Calculated properties

Formula & Space group & System & Functional & Tensile surface stress averaged over directions [N/m] \\
\hline
Mg-In-Ga compound Mg5In5Ga2 & C2/m & (001)-oriented surface, terminated by half a layer of MgIn2 over Mg2In & DFT (r2SCAN) & 1.2 \\